{"compound": "gallium nitride", "system": "Co_{i} center, charge +1, spin 1, about C3v symmetry, nucleus: Ga with 4 N at 1.94 to 1.97 Å, 3.98 Å from the atom with the most spin, mean of 3 alike", "method": "DD-PBE0 on HSE06 geometries", "remark": "the isotropic part lacks core polarization", "A_iso(⁶⁹Ga) [MHz]": 13.5, "dipolar hyperfine coupling T(⁶⁹Ga) (A∥ = A_iso + 2T) [MHz]": 1.26}
{"compound": "conversion of Mo(CO)6(g) + Si2H6(g) into MoSi2(s) + 6 CO(g) + 3 H2(g)", "method": "optB88-vdW//rev-vdW-DF2", "remark": "this method missed its lab check, putting depositions too far uphill", "ΔE_rxn (electronic) [eV]": 3.56, "ΔG_rxn (200 °C, each gas at 1 bar) [eV]": -1.15, "ΔG_rxn (300 °C, each gas at 1 bar) [eV]": -2.03, "ΔG_rxn (400 °C, each gas at 1 bar) [eV]": -2.92}
{"compound": "silicon nitride", "space_group": "P6_3/m", "system": "β-Si3N4 structure, uniaxial strain perpendicular to (10-10), in-plane lattice parameters fixed", "method": "HSE06 on r²SCAN geometries", "remark": "on a coarse k-mesh that may miss the band edges", "E_g at the highest stress reached with r2SCAN [eV]": 2.78}
{"compound": "an O vacancy near the interface of GeO2 on Ge(001)", "system": "2.5 Å into the amorphous GeO2 from interface 2, at a site bonded to 2 Ge", "method": "HSE06", "remark": "one site in one model; one charge is only metastable; not converged with the cell's size; this method missed its lab check", "E_t − E_v (+1/0), a-GeO2 [eV]": 2.57, "trap depth below the conduction band of amorphous GeO2, +1/0 transition [eV]": 2.62}
{"compound": "gold cluster (n = 2) on a bare AlN(10-10) substrate", "system": "energetically preferred 3D or upright adsorption geometry", "method": "r²SCAN+rVV10", "r_min(Au-Au) within the cluster [Å]": 2.48, "shortest bond length to surface N [Å]": 2.13, "sum of the Bader charges of the cluster atoms [e]": -0.38, "cluster net spin magnetic moment from Hirshfeld analysis [Bohr magnetons]": 0.0, "cluster/support interaction energy with the isolated cluster kept at its adsorbed geometry (positive for attraction) [eV]": 2.68}
{"compound": "gas-phase reaction La(SH)3 → La(SH)2 + SH", "method": "a collision-limit estimate on r²SCAN-D4//PBE0-D3(BJ)", "remark": "not checked against measurements", "log10 k_∞ (s⁻¹), upper bound, 200 °C": -24.2, "log10 k_∞ (s⁻¹), upper bound, 300 °C": -16.8, "log10 k_∞ (s⁻¹), upper bound, 400 °C": -11.6}
{"compound": "adsorbed tin cluster of 4 atoms on graphene", "system": "no chemical reaction with the support", "method": "rev-vdW-DF2", "remark": "the same calculation in r2SCAN+rVV10 missed its lab check; the heaped form may be barely stable, or a saddle", "energy of the heaped or upright form less the flat-lying form [eV]": 0.31}
{"compound": "CCHCH(O)CHCHC(ads) → CCHCHC(O)CHC(ads) + H(ads) on the Ru(10-15) surface", "method": "RPBE//rev-vdW-DF2", "forward barrier E_a,fwd, referenced to the adsorbed reactant [eV]": 0.77}
{"compound": "an O vacancy in amorphous In-Ga-Zn oxide (In:Ga:Zn = 1:2:1)", "system": "171-atom sample no. 1", "method": "HSE06", "remark": "a learned potential made the glass; not checked against measurements; the RPA puts such levels lower in energy", "(+2/0) charge transition level below the conduction band minimum, between the most stable site of each charge state [eV]": -0.16}
{"compound": "hydroxylated α-Al2O3(0001), with 15.3 bridging OH per nm²", "system": "band of the O-H stretch of OH bonded to Mo (one mode per cell) at the reacting site after the step O-MoF5* + H2O → O-MoF4(OH)* + HF (earlier: MoF6 binds at O-H and loses F as HF), 1.4 nm² cell", "method": "PBEsol", "remark": "such values missed their lab check in r2SCAN+rVV10; the product may have lower forms", "ω_harm [1/cm]": 3656}
{"compound": "hydroxylated monoclinic ZrO2(-111), with 4.5 bridging OH per nm²", "system": "C atom (in C3H5O2; bonded to 2 O and C) of reacted EtCOOH (split into C3H5O2 (on Zr) and H (on O)), coverage 0.75 per nm²", "method": "r²SCAN ΔSCF on r²SCAN+rVV10 geometries", "remark": "not checked against measurements; other products may be lower; less sure, as electrons probably drifted into a level that the hole pulls down", "core-level C 1s binding-energy shift (relative to C bonded to 2 O and C in gaseous EtCOOH) [eV]": -1.83, "final-state (screening) part of the C 1s shift (relative to C bonded to 2 O and C in gaseous EtCOOH) [eV]": -1.71}
{"compound": "gas-phase dissociative ionization e⁻ + SnCl3(OPh) → SnCl2(OPh) + Cl⁺ + 2 e⁻", "method": "r²SCAN-D4//ωB97X-D3(BJ)", "remark": "not checked against measurements", "thermochemical threshold at 0 K [eV]": 16.28}
{"compound": "amorphous 2:1:2 indium-gallium-zinc oxide", "system": "In atom (bonded to 6 O; to 5 O without the defect; 2.70 Å from the defect) at interstitial H (charge +1; as a hydroxyl; nearest metals Zn at 2.5 Å, Zn at 2.5 Å, Zn at 2.5 Å, In at 2.6 Å and In at 2.7 Å)", "method": "r²SCAN", "remark": "not checked against measurements; a learned potential made the glass; the structure isn't a minimum in HSE06; without the cell's charged background, about 0.2 eV higher per unit of positive charge; with the core hole its sign may differ", "initial-state ΔBE(In 1s) vs. the In mean in the defect-free film [eV]": 0.49, "defect-induced initial-state shift in the In 1s binding energy of the same atom [eV]": 0.14}
{"compound": "a free-standing (100) film of 4 cation layers cut from rutile (P42/mnm) GeO2", "system": "bare", "method": "one-shot HSE06 on r²SCAN+rVV10 orbitals and geometries", "remark": "this method missed its lab check; the k-mesh can miss a band edge", "mean bulk-based ionization potential (IP) of the top and bottom surfaces [eV]": 9.48}
{"compound": "Si–Si bond cleavage in the silicon cluster model SiH(SiH3)2-SiH3 by HF with HCl in aqueous solution", "system": "direct mechanism with no adduct intermediate, 3 additional explicit waters, preformed etchant complex at 1 mol/L", "method": "ωB97M-V/SMD//B3LYP-D4", "remark": "this method missed its lab check", "gas-phase electronic contribution to the activation free energy at 25 °C [kJ/mol]": 77.6, "implicit-solvent correction to the activation free energy at 25 °C [kJ/mol]": 2.9, "ΔZPE‡ at 25 °C [kJ/mol]": -0.1, "thermal enthalpy correction to ΔG‡ (excluding ZPE) at 25 °C [kJ/mol]": 4.2, "activation entropy term −TΔS‡ at 25 °C [kJ/mol]": 45.0}
{"compound": "Ga2O3", "space_group": "C2/m", "system": "cleavage on the (100) plane, β-gallia-type structure, axes b < c < a, β = 104°, cut between atomic planes 1.83 Å apart, with O outermost on both sides", "method": "r²SCAN", "remark": "on a k-mesh that may miss the band edges", "calculated band-gap energy at an unrelaxed cleavage opening of 0.15 Å [eV]": 2.91, "calculated band-gap energy at an unrelaxed cleavage opening of 0.3 Å [eV]": 2.84, "calculated band-gap energy at an unrelaxed cleavage opening of 0.38 Å [eV]": 2.81, "calculated band-gap energy at an unrelaxed cleavage opening of 0.45 Å [eV]": 2.78, "calculated band-gap energy at an unrelaxed cleavage opening of 0.6 Å [eV]": 2.71, "calculated band-gap energy at an unrelaxed cleavage opening of 0.8 Å [eV]": 2.64}
{"compound": "gas-phase reaction HfCpCl3 + cyclo[OSiH2OSiH2OSiH2OSiH2] → Hf(OSiH2OSiH2OSiH2OSiH2Cl)CpCl2", "system": "second reactant: a molecular model of a siloxane ring of four Si; surface modeled: silica", "method": "ωB97X-D3(BJ)", "ΔS_r(T = 298 K, P = 1 bar) [J/(mol K)]": -191.7, "ΔZPVE from reactants to products [kJ/mol]": 2.4}
{"compound": "zinc-blende silicon carbide", "system": "La_{Si} center, uncharged, spin magnetic moment 1 μ_B", "method": "r²SCAN + T-matrix and Boltzmann transport", "remark": "this method missed its lab check; leaves out scattering by the defect's spin or reorientation; may not be converged in the phonon mesh", "lattice thermal conductivity at room temperature for a defect concentration of 1 × 10¹⁷ cm⁻³ [W/(m K)]": 500, "κ_L at room temperature with 1 × 10¹⁸ defects/cm³ [W/(m K)]": 473, "lattice thermal conductivity (LTC) with 1 × 10^19 defects/cm^3 at room temperature [W/(m K)]": 357, "κ_latt(300 K) at a defect concentration of 1×10²⁰ cm⁻³ [W/(m K)]": 153}
{"compound": "low-density a-InGaZnO4 (ρ = 5.53 g/cm³)", "system": "Zn atom (bonded to 4 O at 1.88 to 2.20 Å), defect-free quenched configuration #2", "method": "LAK on r²SCAN geometries", "remark": "such values missed their lab check; a learned potential made the glass", "nuclear quadrupole coupling constant C_Q of ⁶⁷Zn [MHz]": 29.1}
{"compound": "a free-standing (001) film of 6 cation layers cut from polar orthorhombic (Pca21) HfO2", "system": "polar axis c, 1×2 cell, with 2 × (OH⁻ added on the positive face and H⁺ added on the negative face) per 52 Å² cell", "method": "one-shot HSE06 on r²SCAN+rVV10 orbitals and geometries", "remark": "not checked against measurements; sensitive to the arrangement of H; the k-mesh can miss a band edge", "IE (positive polar face) [eV]": 7.66, "ionization potential (IP) of the negative polar face [eV]": 6.58, "electron affinity of the positive polar surface [eV]": 2.40, "E_vac − E_CBM at the negative polar face [eV]": 1.32, "calculated E_gap (counting any surface states) [eV]": 5.3}
{"compound": "gas-phase electron-impact dissociative ionization LuI + e⁻ → Lu⁺ + I + 2e⁻", "method": "CCSD(T)//ωB97X-D3(BJ)", "remark": "not checked against measurements; includes a large, rough spin-orbit shift", "thermochemical threshold at 0 K [eV]": 9.21}
{"compound": "gaseous WO2", "system": "name: tungsten dioxide", "method": "binary-encounter-Bethe (BEB) theory on Hartree-Fock orbitals with an ωB97M-V threshold", "remark": "not checked against measurements; Hartree-Fock's electronic state may differ from DFT's; spin-contaminated", "total cross section for ionization by electron impact at 10 eV [Å²]": 0.196, "total cross section for ionization by electron impact at 12 eV [Å²]": 0.554, "total cross section for ionization by electron impact at 15 eV [Å²]": 1.16, "total cross section for ionization by electron impact at 20 eV [Å²]": 2.71, "total cross section for ionization by electron impact at 30 eV [Å²]": 4.86, "total cross section for ionization by electron impact at 50 eV [Å²]": 6.66}
{"compound": "CuAl2", "space_group": "I4/mcm", "system": "C-C pair (interstitial C), θ phase structure, 96-site supercell, 5.16 Å apart, sharing no host neighbours, each C beside 4 Al", "method": "r²SCAN", "change in total relaxation volume on association of the two defects [Å3]": 0.0, "maximum displacement d_max of the host atoms [Å]": 0.30, "net Bader charge of carbon, the lower of its 2 different values [e]": -2.64, "higher of the 2 different partial charges on carbon from Bader analysis [e]": -2.62, "minimum C–Al separation (smallest of its 2 different values) [Å]": 1.94, "nearest-neighbor C–Al distance (larger of 2 distinct values) [Å]": 1.95}
{"compound": "gas-phase reaction Al(hfac)Cl2 → Al(CF3C(O)CHCO)Cl2 + CF3", "system": "hfac: hexafluoroacetylacetonate", "method": "r²SCAN-D4//PBE0-D3(BJ)", "remark": "not checked against measurements", "enthalpy of reaction at 298 K [kJ/mol]": 365.2}